{"compound": "wurtzite BeSe", "method": "r2SCAN+rVV10", "volume [Å³/atom]": 17}